Within PET-OMat-S (machine-learned potential), the point defect Al_In× (site 3 of 3) in Al₂GaIn₃N₆ (space group P3m1) (36-atom simulation cell, with respect to the elemental phases) is found to have a formation energy of -3.31 eV.
Within PBE+D3, a (001)-oriented slab of TlNa (≈8-Å-thick layer) is found to have a calculated band gap of 0.00 eV.